the reaction Co(CO)4* → Co(CO)3* + CO* on Al/Co-terminated CoAl(110) precovered with 4.4 H per nm², 0.91 nm² cell by r2SCAN+rVV10//rev-vdW-DF2 (remark: the same calculation in rev-vdW-DF2 missed its lab check on clean surfaces' barriers; it may split as it lands; the slab's lower magnetic state isn't used) => transition-state energy relative to the adsorbed reactant 0.03 eV
H2O2* dissociation to OOH* + H* on PF3/Ir(111) with 2.9 PF3 species/nm², slab cell with a surface area of 1.03 nm² by RPBE//rev-vdW-DF2 (remark: a reactant or product has no intact minimum; further bonds break past the saddle) => transition-state energy relative to the adsorbed reactant 0.76 eV, difference in gas-referenced transition-state energy between the covered and clean surfaces (covered − clean) 0.17 eV
H abstraction from adsorbed AlH3(N(CH3)3) to give adsorbed AlH2(N(CH3)3) and adsorbed H on Mo(110) with 10.7 F nm⁻² preadsorbed, slab cell with a surface area of 1.12 nm² by RPBE//rev-vdW-DF2 (remark: the layer rearranges into a higher form than its reference, and a lower one may exist; an adsorbed state may be short-lived; it may split as it lands; the layer has a lower arrangement that the search missed) => transition-state energy relative to the adsorbed reactant 0.16 eV
the reaction COOH* → CO* + OH* on Al-terminated NiAl(100) by RPBE//rev-vdW-DF2 => transition-state energy relative to the adsorbed reactant 0.81 eV
O2 dissociation (O2* → 2 O*) on Ru(0001) with 2.9 preadsorbed PF3 per nm², slab cell with a surface area of 1.02 nm² by rev-vdW-DF2 (remark: this method missed its lab check on clean surfaces' barriers; an adsorbed state may be short-lived; the saddle is mainly another motion than the bond's breaking) => transition-state energy relative to the adsorbed reactant 0.22 eV
NH* → H* + N* step on HfSi(210) terminated by Si (axes b < c < a) by rev-vdW-DF2 (remark: this method missed its lab check) => transition-state energy relative to the adsorbed reactant 1.64 eV
elementary reaction cyclo[C(CH3)(SiH2)CHCHCHCH]_ads → cyclo[C(CH3)(SiH)CHCHCHCH]_ads + H_ads over Si-terminated ZrSi2(021) (axis setting c < a < b) by rev-vdW-DF2 (remark: this method missed its lab check; the barrier may be too low, as DFT didn't follow the whole path) => transition-state energy relative to the adsorbed reactant 0.54 eV
the reaction Co(iPr-amd)2* → Co(CH3CH(CH3)NC(CH2)NCH(CH3)CH3)(iPr-amd)* + H* on Si-terminated CoSi2(111) precovered with 0.7 iPr-amd per nm², 1.49 nm² cell, iPr-amd: N,N'-diisopropylacetamidinate by r2SCAN+rVV10//rev-vdW-DF2 (remark: the same calculation in rev-vdW-DF2 missed its lab check on clean surfaces' barriers; the barrier may be far too high, as the path may not begin at the reactant's lowest pose; may be bound too weakly, as this method favours another spin) => transition-state energy relative to the adsorbed reactant 1.88 eV, transition-state energy relative to the gas-phase reactant 0.29 eV
dissociation of Al(acac)(CH3)* into Al(CH3)* and acac* on Al/Ru-terminated RuAl(110), acac: acetylacetonate by RPBE//rev-vdW-DF2 (remark: DFT didn't follow the whole path) => transition-state energy relative to the adsorbed reactant 0.61 eV
dissociation of Mo(PF3)4* into Mo(PF3)3* and PF3* on Mo/N-terminated β-Mo2N(001) by r2SCAN+rVV10//rev-vdW-DF2 (remark: the same calculation in rev-vdW-DF2 missed its lab check) => transition-state energy relative to the adsorbed reactant 0.11 eV
reaction cyclo[CH2CHCHCHCHCH]* → C6H6* + H* on Mo/Si-terminated tetragonal MoSi2(110) by r2SCAN+rVV10//rev-vdW-DF2 (remark: the same calculation in rev-vdW-DF2 missed its lab check) => transition-state energy relative to the adsorbed reactant 1.01 eV
CH3CH(CH3)OH* decomposition to CH3C(CH3)OH* + H* over Rh(111) in the presence of coadsorbed ethylcyclopentadienyl (EtCp) at 1.9 nm⁻², slab cell with a surface area of 1.57 nm² by r2SCAN+rVV10//rev-vdW-DF2 (remark: the same calculation in rev-vdW-DF2 missed its lab check on clean surfaces' barriers; the slab's lower magnetic state isn't used) => transition-state energy relative to the adsorbed reactant 0.84 eV